At the HSE06 level, triclinic F36 Fe1 Y11 [P1] shows a calculated energy gap of 5.28 eV.
According to DD-r2SCANH with spin-orbit coupling, PbZrO4 [P2/c] has a calculated energy gap of 3.81 eV.
According to HSE06 with spin-orbit coupling, monoclinic As1 Bi3 Te2 [C2/c] has a calculated energy gap of 0.00 eV.
According to PBEsol, tetragonal Co4 Fe3 Si1 [I4/mmm] has a calculated energy gap of 0.00 eV.
According to r2SCAN+rVV10, tetragonal Si1 Tb5 Te4 [I4/m] (remark: 4f levels left out) has a calculated energy gap of 0.00 eV.
At the HSE06 level, Ag3InI6 [P21] shows a calculated energy gap of 2.44 eV.
According to r2SCAN+rVV10, Cd3Pd(H2PO3)8·4H2O [P1] has a calculated energy gap of 2.14 eV.
At the HSE06 level, rhombohedral Ga1 Hg1 Sb1 Te1 [R3m] shows a calculated energy gap of 0.22 eV.
At the r2SCAN level, Sc2SiS [Cmcm] shows a calculated energy gap of 0.00 eV.
At the HSE06+D3 level, orthorhombic B2 K1 O6 Ta1 [Pmn2₁] shows a calculated energy gap of 5.37 eV.
At the r2SCAN+rVV10 level, triclinic Ag1 Cd8 Hg3 Se12 [P1] shows a calculated energy gap of 0.00 eV.
At the DD-r2SCANH with spin-orbit coupling level, orthorhombic ordered Mg₀.₅Zn₀.₅Se [Pmn2₁] shows a calculated energy gap of 3.53 eV.
At the r2SCAN level, hexagonal Al5 Ba1 [P6/mmm] shows a calculated energy gap of 0.00 eV.
According to HSE06, triclinic Ba24 Hf1 Mo7 O48 [P1] has a calculated energy gap of 2.06 eV.
When La1 O1 P1 Zn1 (P4/nmm) is measured, the band gap is 1.5 eV (approximate). According to HSE06, tetragonal La1 O1 P1 Zn1 [P4/nmm] has a calculated energy gap of 1.48 eV.
At the HSE06 level, monoclinic O1 Se2 Sm2 [P2₁/c] (remark: 4f levels left out) shows a calculated energy gap of 2.94 eV.
According to r2SCAN, tetragonal Be2 Mn1 Si1 [I4̄m2] has a calculated energy gap of 0.00 eV.
At the HSE06 level, tetragonal ordered Mg₀.₅Zn₀.₅Te [P4̄m2] shows a calculated energy gap of 2.55 eV.
According to HSE06, tetragonal ordered ZnGe₀.₅Si₀.₅P₂ [I4̄] has a calculated energy gap of 1.87 eV.
According to HSE06, orthorhombic Be1 Gd2 O5 Sr1 [Pna2₁] has a calculated energy gap of 5.56 eV.
According to HSE06, monoclinic Al1 Ga2 Te3 [C2/m] has a calculated energy gap of 1.91 eV.
At the HSE06 level, trigonal Ge1 In1 Se3 [P3̄1m] shows a calculated energy gap of 1.52 eV.
According to HSE06, zinc-blende BePo has a calculated energy gap of 2.20 eV.
According to HSE06, monoclinic Ba7 Mn6 O19 [C2/m] has a calculated energy gap of 3.59 eV.